Calculated properties

- TeS2 (R-3m, no. 166): r²SCAN+D3(BJ) (remark: without LO-TO splitting) highest phonon wavenumber at q = 0 (without LO–TO splitting) 297 1/cm
- Na2O (Fm-3m, no. 225): HSE calculated smallest valence-to-conduction band gap at the same k-point 3.497 eV
- Rb2SiH6 (Fm-3m, no. 225): rSCAN CBM effective mass 0.44 m_0
- LiCu3 (Pm-3m): HSE (remark: without LO-TO splitting) highest phonon wavenumber at q = 0 (without LO–TO splitting) 394 1/cm